| Crystal | Space group | Method | Result | experiment |
|---|---|---|---|---|
| rock-salt NaF | Fm-3m | DFT (r2SCAN) | heat of formation -2.95 eV/atom | formation enthalpy -576.6 kJ/mol (villiaumite) |
| CuInZrSe₂S | Cmcm, no. 63 | HSE06 with spin-orbit coupling | Rashba contribution to the spin texture at the conduction band edge (HSE06) 0.00 %; ΔE_valley (VBM, HSE06) 0.000 meV; HSE06 lowest direct band gap minus fundamental band gap, both including spin–orbit coupling 0.00 eV | - |